tetragonal Si1 Ta2 (I4/mcm), isolated 0.78 nm thick (101) slab, atomic layers: 12, termination: Ta on Si (both surfaces), as-cut outer layer spacing: 0.34 Å by DFT-r2SCAN → optimized spacing between atomic layers 1 and 2 counted from the top surface (negative since the layers have crossed) -0.079 Å, relaxed interlayer distance between layers 2 and 3 from the top 0.591 Å, relaxed interlayer distance between layers 3 and 4 from the top 1.152 Å
hydroxylated bixbyite Y2O3(111), with 3.1 bridging OH per nm², reaction OH* + MeOH → OMe* + H2O (surface group's replacement), cell area 1.94 nm² by r2SCAN+rVV10 → vibrational zero-point contribution to the energy barrier from the adsorbed state -0.07 eV, vibrational zero-point contribution to the saddle-point energy relative to the reactants at infinite separation -0.06 eV, vibrational zero-point contribution to the adsorption energy ΔE_ads in the pre-reaction complex 0.02 eV
formation of RhH(SiCl3)Cl(CO) from RhCl(CO) and SiHCl3 by gas-phase oxidative addition by PW6B95-D3(BJ)//ωB97X-D3(BJ) (remark: the same calculation in ωB97M-V missed its lab check on transition metals' reaction enthalpies) → enthalpy change of the reaction at 298 K -171.9 kJ mol⁻¹
the reaction NiCp(NO)* → Ni(cyclo[CCHCHCHCH])(NO)* + H* on Al/Ni-terminated NiAl(110) precovered with 22.4 Ni per nm², 0.94 nm² cell by RPBE//rev-vdW-DF2 (remark: the surface itself rearranges; the layer rearranges into a higher form than its reference, and a lower one may exist) → energy of the activated complex relative to the reactant in the gas phase -2.06 eV
H at an interstitial site in amorphous In-Al oxide (In:Al = 2:1 at. ratio) by DD-PBE0 (remark: a learned potential made the glass; not checked against measurements) → standard deviation across defect sites of the +1/-1 thermodynamic transition level (non-hydride configurations excluded at charge -1) 0.17 eV
Pca2₁ Hf0.5Zr0.5O2 with Ba on 6.25% and Ta on 12.5% of the cation sites, mechanically free, single SQS configuration Hf13Zr13Ta4Ba2O64, uniform polarization flip, spacer layers turn polar and polar layers turn into spacers by r2SCAN+rVV10 (remark: another path to the same state is lower) → saddle-point volume per cation site 36.56 Å3, computed band-gap energy (at the transition state) 3.8 eV
splitting of surface-bound SiH3N(CH3)2 into adsorbed SiH2N(CH3)2 and one hydrogen adatom on the silicon-terminated (10-12) face of NbSi2 precovered with 16.3 fluorine atoms per square nanometer, supercell area of 1.53 nm² by optB88-vdW//rev-vdW-DF2 (remark: the same calculation in rev-vdW-DF2 missed its lab check on clean surfaces' barriers; the layer has a lower arrangement that the search missed; the surface itself rearranges; the layer rearranges into a higher form than its reference, and a lower one may exist; may include a further rebuilding of the surface; it binds differently on the clean surface) → transition-state destabilisation relative to the clean surface, both energies referenced to the gas (positive = less stable) 1.82 eV
(0001) face of bare cobalt, ordered monolayer of the carboxylic acid C13H23F3O2 (R-COOH → RCOO* + ½ H2, R = 12,12,12-trifluorododecyl), Γ = 4.76 molecules nm⁻², 1/cell by r2SCAN+rVV10 on rev-vdW-DF2 geometries (remark: not checked against measurements) → reaction energy per molecule relative to the uncoated surface and gas-phase molecules (negative = favorable) -2.05 eV, WF of the uncoated surface 5.12 eV
N_O defect near the interface between amorphous Al2O3 and the amorphous InGaZnO4 beneath it, layer: amorphous Al2O3, distance from interface 2: 0.4 Å, bonded atoms: 2 Al + 2 In by TASK (remark: one site in one model; includes a wider rearrangement of the stack; not converged with the cell's size; the same calculation in HSE06 missed its lab check) → disproportionation energy U_eff for 2 D^q → D^(q+1) + D^(q−1), q = +2 -0.44 eV
P21/c monoclinic phase of Hf0.75Zr0.25O2 with Ca dopants at 3.12% of cation sites and charge-neutralizing O vacancies at 1.56% of sites, σ = 0, single SQS configuration, Hf23Zr8CaO63 by DFT-r2SCAN (remark: not checked against measurements) → mean high-frequency relative permittivity 4.56
clean (100) surface of silicon with buckled dimers in a p(2×2) arrangement, one impact of a neutral 25 eV Xe atom, at normal incidence, aiming point 0.1 Å from the highest Si atom, line of incidence 0.10 Å from surface Si and 1.82 Å from Si at a depth of 1.4 Å, substrate at 0 K, depths relative to the highest substrate atom, positive into the substrate by r2SCAN molecular dynamics (remark: one trajectory, not a mean) → shortest projectile–atom distance in the 1.3 fs snapshot 4.18 Å, shortest projectile–atom distance in the 11.6 fs snapshot 3.56 Å, shortest projectile–atom distance in the 22.4 fs snapshot 2.93 Å, shortest projectile–atom distance in the 33.4 fs snapshot 2.38 Å, shortest projectile–atom distance in the 45.1 fs snapshot 2.06 Å, shortest projectile–atom distance in the 47.6 fs snapshot 2.06 Å
(111)-oriented cubic As1 Ga1 surface (F-43m), 19.6 Å thick slab, stepped cut, 8.02 × 8.02 Å surface cell, γ = 60°, As atom 0.14 Å below the topmost atom on one of the two faces by DFT-r2SCAN (remark: may depend on the slab's thickness) → net Bader charge -0.80 e, minimum As-Ga distance 2.494 Å